Within PBEsol, GaAlNSb in P2/m (remark: doubtful) is found to have an electronic DOS in a window of about ±0.2 eV centered on the Fermi energy of 0.240 states/eV per atom.
Ni4CuIn in No. 216 was studied in LDA (VWN), where its electronic DOS in a window of about ±0.2 eV centered on the Fermi energy equals 0.954 states/eV per atom.
Within HISS, Fe5Al3 in Cmmm (-1.5% uniaxial strain along [001]) (remark: doubtful: the cells may be in different spin or electronic states, so their differences needn't come from the stated change) is found to have an electronic DOS in a window of about ±0.2 eV centered on the Fermi energy of 0.251 states/eV per atom, a spin polarization near the Fermi level of -7.08 % and a maximum site-projected spin moment of 3.031 μB.
Mn2Fe3Pt2Ni3 in P4/mmm was studied in N12 (remark: not the ground state), where its electronic DOS in a window of about ±0.2 eV centered on the Fermi energy equals 0.956 states/eV per atom, its spin polarization near the Fermi level equals -39.68 % and its maximum site-projected spin moment equals 3.259 μB.
MgCuO2 in I4mm (on the lattice of MgSnO2) was studied in LDA, where its electronic DOS in a window of about ±0.2 eV centered on the Fermi energy equals 0.184 states/eV per atom, its average band velocity magnitude at E_F equals 6.327 10⁵ m/s, its c11 equals 209.2 GPa, its c12 equals 100.5 GPa, its c13 equals -10.11 GPa and its c33 equals -7.25 GPa.
CsTlRuBr6 in No. 216 was studied in r2SCAN, where its electronic DOS in a window of about ±0.2 eV centered on the Fermi energy equals 0.700 states/eV per atom, its spin polarization near the Fermi level equals -100 % and its maximum site-projected spin moment equals 1.469 μB.
VAgZn6 in No. 123 was studied in BEEF-vdW, where its electronic DOS in a window of about ±0.2 eV centered on the Fermi energy equals 0.484 states/eV per atom.
Mn2FeAs in F-43m (+1% uniaxial strain along [111], other dimensions held) was studied in PBEsol, where its electronic DOS in a window of about ±0.2 eV centered on the Fermi energy equals 0.781 states/eV per atom, its average band velocity magnitude at E_F equals 1.662 10⁵ m/s, its spin polarization near the Fermi level equals 96.81 %, its maximum site-projected spin moment equals 2.644 μB, its strain energy equals 1.296 meV/atom and its uniaxial stress σ (positive in tension) equals 3.806 GPa.
La4In2O in No. 139 was studied in r2SCAN, where its electronic DOS in a window of about ±0.2 eV centered on the Fermi energy equals 0.592 states/eV per atom, its Voigt–Reuss–Hill shear modulus equals 26.04 GPa, its E_VRH equals 67.65 GPa, its c11 equals 108.8 GPa, its c12 equals 38.30 GPa and its c13 equals 36.21 GPa.
MgTaRuAu in No. 216 was studied in LDA, where its electronic DOS in a window of about ±0.2 eV centered on the Fermi energy equals 0.792 states/eV per atom and its average band velocity magnitude at E_F equals 3.605 10⁵ m/s.
InGa2 in No. 139 (on the lattice of InSn2) was studied in PBEsol, where its electronic DOS in a window of about ±0.2 eV centered on the Fermi energy equals 0.509 states/eV per atom, its average band velocity magnitude at E_F equals 8.876 10⁵ m/s, its c11 equals 16.49 GPa, its c12 equals 1.87 GPa, its c13 equals 5.73 GPa and its c33 equals 4.19 GPa.
SrAg2Si2 in No. 139 (+2% biaxial strain in the (001) plane, other dimensions held) was studied in optB88-vdW, where its electronic DOS in a window of about ±0.2 eV centered on the Fermi energy equals 0.316 states/eV per atom, its strain energy equals 7.472 meV/atom and its half-trace of the in-plane stress tensor (compression negative) equals 2.738 GPa.
Within PBEsol, TaRh2Al5 in No. 139 is found to have an electronic DOS in a window of about ±0.2 eV centered on the Fermi energy of 0.172 states/eV per atom, a Voigt–Reuss–Hill shear modulus of 97.16 GPa, an E_VRH of 242.4 GPa, a c11 of 277.4 GPa, a c12 of 97.78 GPa and a c13 of 110.5 GPa.
Within r2SCAN, L12 Fe3Al is found to have an electronic DOS in a window of about ±0.2 eV centered on the Fermi energy of 0.388 states/eV per atom, a spin polarization near the Fermi level of -41.74 % and a maximum site-projected spin moment of 2.566 μB. When Fe3Al (D03, Fm-3m) is measured, the ordered moment is 2.14 μB (for Fe, the other Fe site, not Fe1).
Y2Pt3Pd3 in Pmmm (+3% biaxial strain in the (001) plane, other dimensions held) was studied in r2SCAN, where its electronic DOS in a window of about ±0.2 eV centered on the Fermi energy equals 0.663 states/eV per atom, its strain energy equals 30.39 meV/atom and its half-trace of the in-plane stress tensor (compression negative) equals 8.671 GPa.
Ca2Ir3As4 in P4mm (+1.5% uniaxial strain along [001], other dimensions held) was studied in MS2 (remark: doubtful), where its electronic DOS in a window of about ±0.2 eV centered on the Fermi energy equals 0.397 states/eV per atom.
Within LDA, CoIr2Ge4 in C2/m is found to have an electronic DOS in a window of about ±0.2 eV centered on the Fermi energy of 0.480 states/eV per atom, a spin polarization near the Fermi level of -11.48 % and a maximum site-projected spin moment of 0.223 μB.
Zr2Si in No. 140 was studied in r2SCAN, where its electronic DOS in a window of about ±0.2 eV centered on the Fermi energy equals 0.441 states/eV per atom.
Ti2Fe3Al in P4/mmm was studied in LDA, where its electronic DOS in a window of about ±0.2 eV centered on the Fermi energy equals 0.925 states/eV per atom.
Within HSE06, IrNi5 in No. 189 (-0.75% biaxial strain in the (0001) plane) is found to have an electronic DOS in a window of about ±0.2 eV centered on the Fermi energy of 0.324 states/eV per atom, a spin polarization near the Fermi level of -35.31 % and a maximum site-projected spin moment of 0.984 μB.
ErIrSi3 in I4mm (-1.6% uniaxial strain along [001]) was studied in PBEsol, where its electronic DOS in a window of about ±0.2 eV centered on the Fermi energy equals 1.613 states/eV per atom, its spin polarization near the Fermi level equals -84.16 %, its maximum site-projected spin moment equals 2.473 μB, its strain energy equals 2.268 meV/atom and its uniaxial stress σ (positive in tension) equals -2.645 GPa.
Within LDA, L12 NbRu3 is found to have an electronic DOS in a window of about ±0.2 eV centered on the Fermi energy of 1.142 states/eV per atom and an average band velocity magnitude at E_F of 4.718 10⁵ m/s.
Within HSE06+D3(BJ), HfMoS2Te2 in P3m1 is found to have an electronic DOS in a window of about ±0.2 eV centered on the Fermi energy of 0.159 states/eV per atom.
Within MS0, V6C3P in No. 146 is found to have an electronic DOS in a window of about ±0.2 eV centered on the Fermi energy of 0.624 states/eV per atom.
AuCu4Ag2In2 in C2/m was studied in SOGGA, where its electronic DOS in a window of about ±0.2 eV centered on the Fermi energy equals 0.268 states/eV per atom.
Within BLYP, Nb2Mo2CN3 in P3m1 (-1.2% uniaxial strain along [0001]) is found to have an electronic DOS in a window of about ±0.2 eV centered on the Fermi energy of 0.447 states/eV per atom.
Within TPSS, ScPt5In2 in No. 139 is found to have an electronic DOS in a window of about ±0.2 eV centered on the Fermi energy of 0.280 states/eV per atom.
ErNiGa5 in No. 123 was studied in PBEsol, where its electronic DOS in a window of about ±0.2 eV centered on the Fermi energy equals 1.337 states/eV per atom, its spin polarization near the Fermi level equals -77.60 % and its maximum site-projected spin moment equals 2.461 μB.
Within PBEsol, Nb4RuAlC2 in No. 187 is found to have an electronic DOS in a window of about ±0.2 eV centered on the Fermi energy of 0.478 states/eV per atom.
Within MVS, IrCo2PdSi4 in No. 47 is found to have an electronic DOS in a window of about ±0.2 eV centered on the Fermi energy of 0.513 states/eV per atom.
Cr2Ir in No. 227 was studied in PBEsol, where its electronic DOS in a window of about ±0.2 eV centered on the Fermi energy equals 0.763 states/eV per atom.
AuPd4 in No. 71 was studied in PBEsol, where its electronic DOS in a window of about ±0.2 eV centered on the Fermi energy equals 1.809 states/eV per atom and its ΔE relative to I4/mmm equals -3.64 meV/atom.